Simulation summary

According to SG4, a neutral Pd-on-Sn antisite in Pd4Sn (Fdd2) (30-atom cell, Pd-rich) (remark: doubtful: it includes the strain energy of another functional's geometry) has a formation energy of 0.32 eV.
At the r2SCAN+SOC level, neutral Nb on the Ta site (Nb<sub>Ta</sub>) (site 2 of 2) in C<sub>3</sub>Nb<sub>3</sub>Ta<sub>2</sub>V (P3m1) (36-atom cell, from the pure elements) shows a formation energy of 0.20 eV.